bare hexagonal La2O3(0001), surface O atom (bonded to Mo of the adsorbate; 3.6 Å above the adsorbate-free surface's top heavy atom) beside reacted MoF6 (split into F5MoO (with O from the slab, on La) and F (on La)), coverage 0.83 per nm²; r2SCAN+rVV10 (remark: other products may be lower); O–Mo bond length to the adsorbate 1.66 Å
clean monoclinic ZrO2(-111) surface, O atom (bonded to Mo) of intact adsorbed MoOCl4, coverage 0.75 per nm²; r2SCAN+rVV10 (remark: partly dissociated, with a bond stretched by over 18%); interatomic distance between bonded O and Mo atoms 1.66 Å; Δz above the uppermost heavy atom of the adsorbate-free surface 2.0 Å
hydroxylated wurtzite ZnO(10-10), with 3.0 terminal OH, 3.0 bridging OH and 3.0 H2O per nm², O atom (in ClMoO2; bonded to Mo; one of 2 alike) of reacted MoO2Cl2 (split into ClHMoO3 (with OH from the slab, with no bond to the surface) and Cl (on Zn)), coverage 0.75 per nm²; r2SCAN+rVV10 (remark: other products may be lower); interatomic distance between bonded O and Mo atoms 1.68 Å; Δz above the uppermost heavy atom of the adsorbate-free surface 3.1 Å